Computed values

r²SCAN+rVV10 run on Cu2O(100) with 5.6 bridging OH per nm² (a model of copper's native oxide), reaction HfI4 → HfI3* + I* (with one of the surface's OH pulled off it and onto the Hf in the product's settled form), 1.43 nm² cell (remark: the saddle covers only part of the step) finished: transition-state Bader charge of the reacting Cu atom = 0.55 e, transition-state Bader charge of the reacting O atom = -1.28 e, transition-state Bader charge of the reacting Hf atom = 2.18 e, transition-state Bader charge of the reacting I atom = -0.58 e
RPBE//r²SCAN+rVV10 run on amorphous SiO2 surface bearing 4.1 OH per square nanometer, etch step (*O)2Si(OH)2 + H2O(g) → (*O)Si(OH)3 + *OH (H2O breaking the Si-O back bond; once the site has reacted with 1 H2O), Si site, reactant r(Si-O) = 1.61, 1.63, 1.63, 1.63 Å, rupture of the 1.63 Å bond, A_cell = 1.45 nm² (remark: not checked against measurements; one patch of a glass that a learned potential made; one site of one small amorphous model; the surface is metastable, as it has a lower form) finished: initial-state adsorption energy Ead (negative for binding) = -0.36 eV, ΔE (separated reactants → product) = -0.05 eV, energy of reaction from isolated reactants to product at the most favorable site sampled = 0.06 eV
HSE06 on r²SCAN geometries run on amorphous InGaZnO_x (In/Ga/Zn molar ratio 4/2/3), O atom (bonded to 2 In and 2 Zn; 3.54 Å from the defect) at interstitial H (charge +1; as a hydroxyl; nearest metals Zn at 2.5 Å, In at 2.6 Å, Ga at 2.6 Å, In at 3.3 Å and Ga at 3.4 Å) (remark: such values missed their lab check; a learned potential made the glass; includes a lasting rearrangement of the glass) finished: ¹⁷O quadrupole coupling constant (C_Q) = 2.41 MHz
ωB97M-V/SMD//B3LYP-D4 with 12 explicit outer waters run on complex formation equilibrium [Ga(H2O)6]³⁺ + C2H6O7P2²⁻ ⇄ [Ga(C2H6O7P2)(H2O)4]⁺ + 2 H2O in aqueous medium, ligand, in any protonation state: 1-hydroxyethane-1,1-diphosphonate (remark: this method missed its lab check; the method's mean absolute error on like measurements is 1.8 log units) finished: common logarithm of the equilibrium binding constant at 25 °C = 7.7, standard reaction free energy ΔG° at 25 °C = -43.9 kJ mol⁻¹
PBEsol + Boltzmann transport run on TiCr2 [Fd-3m] (remark: the same calculation in r2SCAN missed its lab check) finished: intrinsic (phonon-limited) resistivity ρ at 295 K = 14.6 uOhm cm, intrinsic (phonon-limited) resistivity ρ at 373 K = 19.4 uOhm cm, intrinsic (phonon-limited) resistivity ρ at 673 K = 37.5 uOhm cm
ωB97M-V//ωB97X-D3(BJ) run on gas-phase formation of Ga(C2H5)2Cl and SiH2ClCH2CH3 from Ga(C2H5)3 and SiH2Cl2 via ligand exchange finished: Eckart tunneling correction factor for the highest transition state at 100 °C = 1, Eckart tunneling correction factor for the highest transition state at 200 °C = 1, Eckart tunneling correction factor for the highest transition state at 300 °C = 1, Eckart tunneling correction factor for the highest transition state at 400 °C = 1
ωB97M-V/SMD//B3LYP-D4 with no outer waters run on [VO2(C2H4O2)(H2O)3]⁺ cation in water, distorted octahedral, singlet, ligand bound by 1 carboxyl O, protonated at carboxyl O; ligand, in any protonation state: acetate finished: IAO net charge q(V) = 1.42 e, intrinsic atomic orbital charge on the acetate ligand = 0.06 e, mean intrinsic atomic orbital (IAO) charge per oxo group = -0.53 e, ⟨q_IAO⟩ of the H₂O ligands = 0.20 e, q_IAO(most positive H) = 0.451 e
CCSD(T)//ωB97X-D3(BJ) run on gas-phase dissociative electron attachment e⁻ + GaMe3(OH2) → GaMe3⁻ + H2O (remark: not checked against measurements) finished: thermochemical onset at 0 K = 0.50 eV
HSE06 on r²SCAN geometries run on low-density amorphous InGaZnO4 (4.75 g/cm³), Ga atom (bonded to 4 O; 3.37 Å from the defect) at interstitial H (charge -1; as H on metal; nearest metals In at 1.9 Å, Zn at 1.9 Å, In at 2.3 Å, Ga at 3.1 Å and In at 3.3 Å) (remark: such values missed their lab check; a learned potential made the glass; usually not the lowest form at this charge; includes a lasting rearrangement of the glass) finished: ⁷¹Ga quadrupolar coupling constant C_Q = 19.6 MHz
RPBE on rescaled r²SCAN geometries run on Al3Sc [Pm-3m, #221], freestanding 0.71-nm-thick (111)-oriented thin film, 3 monolayers, 300 K, transport along [10-1] (remark: not checked against measurements) finished: G_ball/W (ΔEF = -0.2 eV) = 5.12 G₀/nm, G_ball/W (ΔEF = -0.1 eV) = 2.93 G₀/nm, G_ball/W (ΔEF = +0.1 eV) = 4.48 G₀/nm, G_ball/W (ΔEF = +0.2 eV) = 5.00 G₀/nm
r²SCAN+rVV10 run on SnCl4 bound to hydroxylated monoclinic HfO2(-111), areal OH densities: terminal 2.3/nm², bridging 2.3/nm², adsorbed without dissociation, 0.76/nm² (remark: not checked against measurements; a bond of the surface opens) finished: energy of adsorption, negative when adsorption is favorable = -2.17 eV
rev-vdW-DF2 run on Pd(100) with one Pd atom 1.9 Å below the surface replaced by Sn finished: Sn z-coordinate relative to the top atoms of the clean slab (positive towards vacuum) = -1.83 Å, Sn displacement from the ideal lattice site = 0.10 Å, shortest Sn–Pd distance = 2.75 Å, partial charge on Sn from Bader analysis = 0.96 e, maximum host-atom displacement = 0.09 Å
PBE0-D3(BJ)//ωB97X-D3(BJ) run on ion-pair production in the gas phase (e + TaCl5(PH3) → TaCl4(PH3)⁺ + Cl⁻ + e) (remark: not checked against measurements) finished: thermochemical onset at 0 K = 6.91 eV
PBEsol run on OsSi [Pm-3m, #221], randomly distributed Os vacancies, defect-to-lattice-site ratio 6.1:100, corresponding to 12% of the osmium positions finished: N(EF) = 0.23 states/(eV atom)
harmonic transition-state theory on optB88-vdW//rev-vdW-DF2 run on *SiHBr → *SiBr + *H on t-WSi2(112) (tetragonal phase, Si-terminated) (remark: the same calculation in rev-vdW-DF2 missed its lab check on barriers; the barrier may be too low, as DFT didn't follow the whole path) finished: log10(k_rev/s⁻¹) at 300 °C, per site at unit coverages = 6.3
a collision-limit estimate on r²SCAN-D4//PBE0-D3(BJ) run on gas-phase reaction [LiI]2 → 2 LiI (remark: not checked against measurements) finished: maximum possible log10 k∞ at 200 °C, k∞ in s⁻¹ = -3.9, maximum possible log10 k∞ at 300 °C, k∞ in s⁻¹ = -0.4, maximum possible log10 k∞ at 400 °C, k∞ in s⁻¹ = 2.0
HSE06 run on ordered In0.75Al0.25As [P-43m, #215], Ru_Al defect, ordered alloy finished: nearest-neighbour Ru–As distance, charge state 0 = 2.39 Å, Δr(Ru) from the lattice site, q = 0 = 0.11 Å
ωB97M-V//PBE0-D3(BJ) run on gas-phase reaction SnH3(vinyl) → SnH3 + vinyl (remark: not checked against measurements) finished: DH_298 (bond dissociation enthalpy) = 315.1 kJ mol⁻¹, ΔGr at 298 K and 1 bar = 267 kJ mol⁻¹, ΔGr at 500 K and 1 bar = 234 kJ mol⁻¹, ΔGr at 700 K and 1 bar = 202 kJ mol⁻¹
PBE0-D3(BJ)//ωB97X-D3(BJ) run on ionizing electron collision that splits a free CoH molecule to give H + Co⁺ + 2e (remark: not checked against measurements; the double hybrid and the other functionals disagree) finished: thermochemical onset at 0 K = 10.12 eV
B2GP-PLYP-D3(BJ)//ωB97X-D3(BJ) run on ion-pair production in the gas phase (e + MoO2S → MoOS⁺ + O⁻ + e) (remark: not checked against measurements) finished: thermochemical onset at 0 K = 12.82 eV
r²SCAN run on amorphous In-Ga oxide (In:Ga = 2:1) (remark: a learned potential made the glass) finished: average QTAIM (Bader) atomic charge of In = 1.95 e, average QTAIM (Bader) atomic charge of Ga = 1.95 e, average QTAIM (Bader) atomic charge of O = -1.30 e
ωB97M-V//ωB97X-D3(BJ) run on the gas-phase ion-pair formation e⁻ + WCp2 → WCp⁺ + Cp⁻ + e⁻ (remark: not checked against measurements; a ground state's spin is unsure) finished: thermochemical onset at 0 K = 10.47 eV
LAK ΔSCF on r²SCAN geometries run on amorphous InGaZnO_x (In/Ga/Zn molar ratio 1/1/2), Ga atom (with a share of the trapped electrons; neighbours O at 1.84, 1.89 and 1.98 Å; nearest metal Zn at 2.45 Å; 2.1 Å from the defect) at an O vacancy (charge 0; the missing O was bonded to 1 In, 1 Ga and 2 Zn; nearest metals Zn at 1.8 Å, Ga at 2.1 Å, In at 2.5 Å, Zn at 2.6 Å and Zn at 2.9 Å) (remark: not checked against measurements; a learned potential made the glass) finished: ΔEB(Ga 2p) with respect to the pristine-film Ga average = -0.80 eV
r²SCAN run on amorphous InGaZnO_x (In/Ga/Zn molar ratio 3/1/2), O atom (bonded to 1 In and 2 Ga; 2.77 Å from the defect) at an O vacancy holding two H (charge +2; as one H on metal and a hydroxyl; the missing O was bonded to 2 In, 1 Ga and 1 Zn; nearest metals In at 2.0 Å, In at 2.2 Å, Ga at 2.2 Å, Zn at 2.9 Å and Ga at 3.4 Å) (remark: such values missed their lab check; a learned potential made the glass) finished: ¹⁷O quadrupole coupling constant (C_Q) = 5.32 MHz, asymmetry ηQ of the quadrupole coupling tensor = 0.59